First-principles data

With HSE, we obtain for the B_{Si}-B_{Si} complex in 3C-SiC (most stable configuration of each charge state) (remark: it may have changed its form; not checked against measurements) a ΔEf at -2% biaxial strain in the (001) plane, lowest-energy defect orientation, q = 0 of -610 meV.
Calculations on the reaction ScCl* + F* + SiCl4(g) → ScCl2* + SiFCl3(g) at a top Sc atom (originally bonded to 6 F) on hexacoordinate site on the (100) face of ScF3 (A = 1.62 nm² per surface cell) with RPBE//r2SCAN+rVV10 (remark: not checked against measurements) yield a reaction energy of the ligand's uptake of 0.15 eV.